Simulation summary

MS-PBEl predicts that Hf2TaS2Se4 in P3m1 (+1.6% uniaxial strain along [0001], other dimensions held) has a calculated VBM–CBM gap of 0.00 eV.

r2SCAN gives LiO in P6<sub>3</sub>/mmc (started as wurtzite) a calculated VBM–CBM gap of 0.00 eV.

LC-ωPBE predicts that BaP<sub>2</sub>HfO<sub>6</sub> in R-3m (on the lattice of BaB2HfO6) (remark: doubtful: a control may not isolate what it is meant to, or may not be quite as described) has a calculated VBM–CBM gap of 10.25 eV.

r2SCAN gives In<sub>5</sub>AsAlP<sub>7</sub> in R3m (-1% biaxial strain in the (0001) plane) a calculated VBM–CBM gap of 0.00 eV.

PBEsol+DMFT predicts that NiCr2SnO6 in R3 has a calculated VBM–CBM gap of 2.92 eV.

r2SCAN predicts that Ta<sub>6</sub>Te in C2/c has a calculated VBM–CBM gap of 0.00 eV.

HSE06+D3(BJ) predicts that ZrHfS<sub>3</sub>Se in Cm has a calculated VBM–CBM gap of 1.57 eV.

r2SCAN gives NaLaSeSO<sub>8</sub> in P3m1 (on the lattice of LaAgSeSO8) a calculated VBM–CBM gap of 4.47 eV.